With r2SCAN meta-GGA, we obtain for a neutral vacant strontium site in Cr1 Cu1 S3 Sr1 (P2_1/m) (24-atom cell) an avg. 1NN radial relaxation around the defect (+ outward, − inward) of 0.003 Å and a greatest distance moved by any host atom of 0.145 Å.